First-principles data

Within revPBE, Au(001) (space group Im-3m) (film 11.6 angstroms in thickness) is found to have an average DOS within approximately ±0.2 eV of the Fermi level of 0.281 states/eV per atom.